First-principles data

## B1 PbS, C substituting for S
DD-RSH-CAM results
remark: this charge state isn't settled
distance from the C atom to its nearest neighbour, S (charge +4): 1.60 Å
displacement of the C atom from the lattice site (charge +4): 3.45 Å
distance from the C atom to its nearest neighbour, S (charge +3): 1.63 Å
displacement of the C atom from the lattice site (charge +3): 3.37 Å